{"formula": "1L CuInP2S6 (CuInP2S6 structure type)", "case": "at -2% biaxial strain, uniform polarization reversal at fixed lattice, starting with the dipole pointing up, s is the path length over all atoms", "xc": "r²SCAN+rVV10", "remark": "not checked against measurements", "energy relative to the start at s = 0.24 Å [meV per 10-atom cell]": 21.8, "energy relative to the start at s = 0.48 Å [meV per 10-atom cell]": 65.5, "energy relative to the start at s = 0.71 Å [meV per 10-atom cell]": 110.6, "energy relative to the start at s = 0.95 Å [meV per 10-atom cell]": 147.6, "energy relative to the start at s = 1.17 Å [meV per 10-atom cell]": 172.6, "energy relative to the start at s = 1.43 Å [meV per 10-atom cell]": 183.3}